We ran DFT (r2SCAN) on CaGa₆Pt₄ (P6̄m2) and found that its density of states at the Fermi level is 0.35 per eV per atom.